First-principles data

Measurements on Gd2O3 (C2/m) find a density of 8220 kg/m³ (monoclinic).
Task: estimate the r2SCAN result for B-gadolinium oxide.
Answer: density 8.32 g/cm3 and cohesive energy of the solid 7.01 eV atom⁻¹

Q: What does r2SCAN give for B2Co13Pd4 (#65)?
A: The maximum local moment m_max is 2.12 Bohr magnetons, the magnetization is 1.39 T, the magnitude of the spin polarization at the Fermi level is 54 % and the energetic preference for ferromagnetism over the lowest-lying alternative ordering is 103 meV per magnetic atom.

Task: estimate the r2SCAN result for the (0001) facet of palmierite-type barium orthovanadate.
Answer: surface formation energy 0.56 J/m^2

Q: What does diffusion Monte Carlo on cohesion (with LDA's fixed nodes, against r²SCAN) give for antifluorite sodium oxide?
A: The DMC correction to the cohesive energy is 0.02 eV atom⁻¹.

Q: What does r²SCAN+U give for CaCuMn2O12Tc4 (#71)?
A: The density is 6.07 g/cm3 and the signed distance to the hull of all other phases (positive above) is 34 meV/atom.

Task: estimate the r²SCAN+rVV10 result for Ag4Mn3S16V5 (#1).
Answer: magnetic moment 0.64 Bohr magnetons per atom

Task: estimate the r²SCAN+rVV10 result for Ge3In2Sb2 (#6).
Answer: formation energy -0.06 eV atom⁻¹

Q: What does r2SCAN give for BCo6 (#127)?
A: The formation energy is -0.04 eV atom⁻¹.

Task: estimate the r²SCAN+rVV10 result for Pd2S (#215).
Answer: atomic volume 16.8 A^3/atom

Q: What does r2SCAN give for GeTi6 (#63)?
A: The maximum local moment m_max is 0.75 Bohr magnetons, the magnetization is 0.00 T and the magnitude of the spin polarization at the Fermi level is 0.00 %.

Q: What does r²SCAN+U+rVV10 give for CoO6SnY2 (#73)?
A: The calculated Eg^dir is 2.29 eV.

Task: estimate the rev-vdW-DF2 result for S5Ta2 (#12).
Answer: density 5.63 g/cm3 and signed distance to the hull of all other phases (positive above) 65 meV/atom

Q: What does r2SCAN give for SrGeO2 (P21)?
A: The density is 4.85 g/cm3, the signed distance to the hull of all other phases (positive above) is 71 meV/atom, the cohesive energy of the solid is 5.17 eV atom⁻¹ and the D(EF) is 0.00 per eV per atom.

Task: estimate the r²SCAN+rVV10 result for indium antimonide (#12).
Answer: magnetic moment 0.00 Bohr magnetons per atom

Task: estimate the r²SCAN+U result for CrFe5Li6Ni3O15 (#15).
Answer: atomic volume 8.9 A^3/atom

Task: estimate the r2SCAN result for the (10-12) facet of CoGaMn (#164).
Answer: work function Φ 4.29 eV

Task: estimate the r2SCAN result for B2Ir5Sc2Si (#127).
Answer: incompressibility 265 GPa

Q: What does r2SCAN give for cobalt phosphoselenide (#198)?
A: The formation energy is -0.44 eV atom⁻¹.

Task: estimate the r2SCAN result for RuSi3 (#1).
Answer: atomic volume 15.6 A^3/atom

As measured, SiTe2 (phase not stated) has a density of 4.39 g/cm³.
Task: estimate the r²SCAN+rVV10 result for silicon ditelluride (#14) (non-spin-polarized).
Answer: density 4.66 g/cm3 and cohesive energy of the solid 3.35 eV atom⁻¹

Task: estimate the r2SCAN result for BeOs3Si2Zr3 (#189).
Answer: incompressibility 216 GPa

Q: What does r²SCAN+rVV10 give for Sn2GeO4 (P42/mbc)?
A: The atomic volume is 14.5 A^3/atom.

Q: What does r²SCAN+rVV10 give for Fe2InNb (#156) (remark: the magnetic order is undecided)?
A: The maximum local moment m_max is 2.90 Bohr magnetons, the magnetization is 0.37 T, the magnitude of the spin polarization at the Fermi level is 7 % and the energetic preference for ferromagnetism over the lowest-lying alternative ordering is -8.5 meV per magnetic atom.

Q: What does r2SCAN give for AuCa2O3 (#47) (non-spin-polarized)?
A: The calculated band gap Eg is 0.88 eV.